First-principles data

When HfTi2Nb (space group P4/mmm) is calculated with DFT (r2SCAN), the volume-normalized absorption cross section of a small nanosphere in water (400–700 nm) is 15 μm²/μm³ and the volume-normalized absorption cross section of a small nanosphere in water (700–1350 nm) is 4.6 μm²/μm³.

We ran DFT (r2SCAN) on TiVCo (space group Cmcm) and found that its volume-normalized absorption cross section of a small nanosphere in water (400–700 nm) is 9.6 μm²/μm³ and its volume-normalized absorption cross section of a small nanosphere in water (700–1350 nm) is 3.9 μm²/μm³.